Cu8Au3 (C2/m) / DFT (r2SCAN) / n(Cu 3d) per atom summed over filled states 9.8 / normalized first moment of the occupied Cu 3d projected density of states about E_F -2.71 eV / n(Au 5d) per atom summed over filled states 9.7 / normalized first moment of the occupied Au 5d projected density of states about E_F -5.14 eV